## Ag2Cu5 (I4/mmm), (100) surface, 5.5 Å film
BLYP results
theoretical band gap: 0.0 eV